DFT results

Task: estimate the r²SCAN result for tetragonal Bi$_2$Ca$_2$SrBaO (#107) (using the BaSrCa$_2$Sb$_2$O cell parameters).
Answer: CBM effective mass 0.18 m0

Task: estimate the LDA result for CH6BF4N3 (R3m) (at 6 GPa) (remark: doubtful).
Answer: CBM effective mass 2.50 m0

Q: What does PBEsol+D3 give for orthorhombic ordered In₀.₅Ga₀.₂₅Al₀.₂₅N (No. 44) (+2% biaxial strain in the (001) plane)?
A: The CBM effective mass is 0.13 m0.

Task: estimate the PBEsol result for cubic BiScPb$_2$O$_6$ (#225).
Answer: CBM effective mass 0.41 m0

Q: What does LDA give for monoclinic C$_{10}$Br$_8$N$_2$ (#14) (pressure: 3 GPa)?
A: The CBM effective mass is 1.46 m0.

Q: What does rVV10 give for tetragonal CBr$_4$ (#121) (pressure: 2 GPa)?
A: The CBM effective mass is 0.92 m0.

Q: What does PBEsol give for rhombohedral ordered Cd$_{0.6}$Mg$_{0.4}$Te (#160)?
A: The CBM effective mass is 0.10 m0.

Q: What does HSE06+D3(BJ) give for triclinic C$_{11}$H$_{15}$AgCl$_2$N$_2$O$_2$ (#1) (remark: doubtful)?
A: The CBM effective mass is 5.23 m0.

Task: estimate the TASK result for tetragonal Nb$_2$CaLi$_2$O$_7$ (#139).
Answer: CBM effective mass 0.47 m0

Q: What does r²SCAN give for rhombohedral Pb$_3$MgS$_2$Se$_2$ (#166)?
A: The CBM effective mass is 0.27 m0.

Q: What does MS-PBEl give for monoclinic Ga$_2$F$_3$ (#12)?
A: The CBM effective mass is 0.67 m0.

Task: estimate the PBEsol result for Ag2GeS3 (Cmc21) (+0.8% biaxial strain in the (100) plane).
Answer: CBM effective mass 0.10 m0

Q: What does LDA give for thortveitite-type Mg$_2$As$_2$O$_7$ (#12)?
A: The CBM effective mass is 0.40 m0.

Q: What does mTASK give for monoclinic Zn$_2$Si$_2$P$_3$Sb (#5) (using the Zn$_2$Si$_2$As$_3$Sb cell parameters) (remark: doubtful)?
A: The CBM effective mass is 0.28 m0.

Q: What does mBJ give for cubic CaF$_2$ (#225) (uniaxial [111] strain of -1%)?
A: The CBM effective mass is 3.21 m0.

Task: estimate the PBEsol result for orthorhombic Hg$_2$KCl$_5$ (#71).
Answer: CBM effective mass 0.28 m0

Task: estimate the r²SCAN result for triclinic MnCuPO$_5$ (#2) (remark: doubtful).
Answer: CBM effective mass 2.51 m0

Task: estimate the r2SCAN+rVV10 result for orthorhombic MnGeO$_2$ (#36) (under biaxial strain of +1% in the (010) plane).
Answer: CBM effective mass 0.51 m0

Q: What does rVV10 give for triclinic C$_5$H$_6$N$_2$O$_5$ (#2) (pressure: 3 GPa)?
A: The CBM effective mass is 3.17 m0.

Task: estimate the r2SCAN+D3(BJ) result for C16H16N2O4 (P-1) (remark: doubtful).
Answer: CBM effective mass 4.22 m0

Q: What does r²SCAN give for InGa3Al3P7 (R3m)?
A: The CBM effective mass is 0.39 m0.

Task: estimate the PBEsol result for orthorhombic Al$_2$Ga$_5$InP$_2$As$_6$ (#42) (under biaxial strain of -4.5% in the (001) plane) (remark: doubtful).
Answer: CBM effective mass 0.15 m0

Task: estimate the r²SCAN result for tetragonal AgK$_5$O$_2$Se (#123) (uniaxial [001] strain of -1%) (remark: doubtful).
Answer: CBM effective mass 1.13 m0

Q: What does PBEsol give for rhombohedral TiZrMg$_2$O$_6$ (#146) (under biaxial strain of -2.4% in the (11$\bar{2}$0) plane) (remark: doubtful)?
A: The CBM effective mass is 3.70 m0.

Task: estimate the r²SCAN result for trigonal ordered Cs$_{1.5}$Na$_{1.5}$P (#156) (remark: doubtful: the gap is so narrow that the bands may be inverted).
Answer: CBM effective mass 0.15 m0

Task: estimate the LDA result for orthorhombic GaS (#63) (remark: doubtful).
Answer: CBM effective mass 0.18 m0

Task: estimate the LDA result for triclinic YBrClI (#2) (uniaxial ε_[010] = +1%, ε$_⊥$ = 0).
Answer: CBM effective mass 1.29 m0

Task: estimate the rev-vdW-DF2 result for beta-V$_2$O$_5$ (uniaxial ε_[010] = +3%, ε$_⊥$ = 0) (remark: doubtful: the result may have an error that comes from the set-up or the analysis).
Answer: CBM effective mass 1.14 m0

Task: estimate the HSE06 result for tetragonal SrCdW₂O₈ (No. 82).
Answer: CBM effective mass 0.90 m0

Task: estimate the HSE06 result for CsCuF6 (R-3) (remark: doubtful: the cell may not be fully relaxed).
Answer: CBM effective mass 3.62 m0

Q: What does r²SCAN give for monoclinic Al$_2$SSe$_2$ (#9) (uniaxial [001] strain of -0.5%)?
A: The CBM effective mass is 0.27 m0.

Q: What does LDA give for orthorhombic Al$_2$InAs$_3$ (#44) (uniaxial [001] strain of +1%)?
A: The CBM effective mass is 0.07 m0.